Simulation summary

With TASK, we obtain for an O vacancy near the amorphous-Al2O3/bixbyite-In2O3(001) interface (d = 1.9 Å from interface 1 into a-Al2O3, local coordination 3 × Al) (remark: one site in one model; shallow levels aren't counted; includes a wider rearrangement of the stack; a lower structure may be missing) a q (stable for all EF in the bixbyite In2O3 gap) of 2 e.